Computed values

1. Y2Mo3O12 (#113): r²SCAN maximum thickness-shear-mode (TSM) coupling coefficient k² 1.2 %, maximum effective transverse piezoelectric coefficient e31,f 0.18 C/m2, highest figure of merit for piezoelectric energy harvesting 0.46 GPa
2. NaScCl4 (#60): r2SCAN and r2SCAN+rVV10 electronic contribution to the dielectric constant 2.95, ε0 − ε∞ 3.58, RI 1.72, optical anisotropy Δn 0.057, optical reflectivity at photon energies below Eg 0.070, high-frequency polarizability α∞ 13.9 Å³ per formula unit
3. Ge3O4 (#135): r²SCAN largest phonon frequency in the Brillouin zone 704 cm⁻¹, first moment of the normalized phonon density of states 348 cm⁻¹, first-moment Debye temperature 668 K, largest gap in the phonon spectrum 0 cm⁻¹, vibrational energy at 0 K 64.8 meV atom⁻¹, specific heat at constant volume at 298 K 0.478 J/(g K)
4. C4H7ClN2Na2O4S (#74): r2SCAN+rVV10 largest phonon frequency in the Brillouin zone 3589 cm⁻¹, ωLO,max at Γ 3589 cm⁻¹, first moment of the normalized phonon density of states 924 cm⁻¹, first-moment Debye temperature 1772 K, largest gap in the phonon spectrum 1501 cm⁻¹, vibrational energy at 0 K 171.8 meV atom⁻¹